First-principles data

With r2SCAN+rVV10, we obtain for the clean Au(100) surface after uptake of 11.9 Br atoms/nm² (simulation cell with a 1.34 nm² cross-section parallel to the surface) (remark: a rebuilt layer, which a real surface needn't reach; from a provisional projection) a pre-modification mean ICOHP of intact back bonds to Au for lifted surface Au coordinated by 2 added Br of -0.83 eV and a ⟨ICOHP⟩ of intact backbonds to Au after modification (lifted surface Au bound to 2 added Br) of -0.53 eV.